Crystal	Symmetry	Method	Bulk modulus [GPa]
ScCrRh2	P4/mmm	r2SCAN	164
ZrNi₄As₂ (zirconium nickel arsenide)	P4₂/mnm	r2SCAN	187
intermetallic ScHfPtCu	F4̄3m	r2SCAN	146
intermetallic TiTa₄W₃	Pmmm	r2SCAN	228
AgSSeY	P2₁	r2SCAN	65
AgSbSe₄Sn₂	P2/m	r2SCAN+rVV10	62
BaF₄OV	Pca2₁	r2SCAN+U	59
MnO₈SbTi₂	Cmmm	r2SCAN+U	203
intermetallic Zr₂Cu₃	P4/nmm	r2SCAN	130
intermetallic Sc₆Rh₇Ga₁₆	Fm3̄m	r2SCAN	130
Ti₂RhSi₂ (titanium rhodium silicide)	P4/mbm	r2SCAN	182
KBaRhH₆ (potassium barium rhodium hydride)	F4̄3m	r2SCAN	32
O₁₂Sc₂Se₄Zn	Pc	r2SCAN	40
SrMn2S4	Fdd2	r2SCAN	50
Cs₂YbCl₄ (cesium ytterbium chloride)	I4/mmm	r2SCAN+rVV10	22
BTe₃Y₄	Cmmm	r2SCAN+rVV10	68
intermetallic Zr₆CoZn₂	P6̄2m	r2SCAN	104
intermetallic LaY₄Mg₅	P4/mmm	r2SCAN	41
In₃VO₇ (indium vanadium oxide)	Cmcm	r2SCAN	169
La₂Ni₄PtGe₃ (lanthanum nickel platinum germanide)	P4̄m2	r2SCAN	127
BiRu2O6	P-31m	r2SCAN	145
As₂CaNi₂O₈	R3̄	r2SCAN+U	85
Ba₂AuP₃ (barium gold phosphide)	P2₁/c	r2SCAN+rVV10	57
N₂PTi₄	Cmcm	r2SCAN	214
BaZnSe₂ (barium zinc selenide)	P4₂/m	r2SCAN+rVV10	27
intermetallic VW₈Mo₄	R3̄m	r2SCAN	296
CaY₂S₃ (calcium yttrium sulfide)	P3̄m1	r2SCAN	83
intermetallic Fe₆CoIr	P4/mmm	r2SCAN	210
C12H12CdO6	C2/c	r2SCAN+rVV10	17
Sr₃W₂O₉ (strontium tungsten oxide)	C2/c	r2SCAN	106
LaTi₃O₇ (lanthanum titanium oxide)	P2₁/m	r2SCAN+U	151
TeS2O8	C2/m	r2SCAN+rVV10	26